Crystal	Space group	Case	Theory	Remark	Result
KV3Sb5	P6/mmm	neutral Sb vacancy (3-fold site), 27-atom cell	r²SCAN	-	density of states N(E) averaged over approximately EF ± 0.4 eV 0.395 states/eV per atom
NiZnGa	P42/mmc	-	rMGGAC	-	density of states N(E) averaged over approximately EF ± 0.4 eV 0.361 states/eV per atom
RuPt4Pd	P4/mmm	neutral antisite Pt on the Ru sublattice (PtRu), 54-atom cell	PBEsol	-	density of states N(E) averaged over approximately EF ± 0.4 eV 1.323 states/eV per atom
Ba3CaCo2Na2N2	Fmmm	-	r²SCAN	-	density of states N(E) averaged over approximately EF ± 0.4 eV 0.536 states/eV per atom
Ta3W4Cr	P4/mmm	substitutional Mo on the W site (MoW) (14-fold site), 1 in 16	SCAN+rVV10	-	density of states N(E) averaged over approximately EF ± 0.4 eV 0.534 states/eV per atom
La4AlSn3	Pmm2	neutral La monovacancy (VLa) (next to 7 Sn), 32-atom cell	TASK	-	density of states N(E) averaged over approximately EF ± 0.4 eV 0.661 states/eV per atom
TiPt6Sn	P4/mmm	neutral Ti monovacancy (VTi), 32-atom cell	PBEsol	-	density of states N(E) averaged over approximately EF ± 0.4 eV 0.515 states/eV per atom
Co2Pt	I4/mmm	neutral antisite Pt on the Co sublattice (PtCo), 27-atom cell	LDA	-	density of states N(E) averaged over approximately EF ± 0.4 eV 1.157 states/eV per atom; spin polarization near the Fermi level -34.59 %; M_tot per cell 31.2 Bohr magnetons; maximum local spin moment 1.699 Bohr magnetons
Ti5Ge3	P6_3/mcm	substitutional Fe on the Ge site (FeGe), 1 in 12	HSE06	-	density of states N(E) averaged over approximately EF ± 0.4 eV 0.486 states/eV per atom
ZrIrPtZn	I-4m2	substitutional Hf on the Zr site (HfZr), 1 in 8	PBEsol	-	density of states N(E) averaged over approximately EF ± 0.4 eV 0.309 states/eV per atom
Zr2AuB2	Cmmm	substitutional Sc on the Zr site (ScZr), 1 in 12	r2SCAN+D3(BJ)-ATM	-	density of states N(E) averaged over approximately EF ± 0.4 eV 0.458 states/eV per atom
Ca2RuNiGe2	P-4m2	-	HSE06	-	density of states N(E) averaged over approximately EF ± 0.4 eV 0.414 states/eV per atom
LaYIrZn	F-43m	substitutional Gd on the La site (GdLa), 1 in 8	HSE12s	-	density of states N(E) averaged over approximately EF ± 0.4 eV 0.456 states/eV per atom; spin polarization near the Fermi level -0.15 %; M_tot per cell 7.171 Bohr magnetons; maximum local spin moment 7.147 Bohr magnetons
Ti3In	Pm-3n	neutral In monovacancy (VIn), 32-atom cell	PBEsol	-	density of states N(E) averaged over approximately EF ± 0.4 eV 1.435 states/eV per atom
Sr3Ag2Fe2O5S2	I4/mmm	-	WC	not the ground state	density of states N(E) averaged over approximately EF ± 0.4 eV 0.271 states/eV per atom; spin polarization near the Fermi level -24.06 %; maximum local spin moment 3.442 Bohr magnetons
YSc2Pd4Zn	R-3m	substitutional In on the Zn site (InZn), 1 in 4	PBEsol	-	density of states N(E) averaged over approximately EF ± 0.4 eV 0.622 states/eV per atom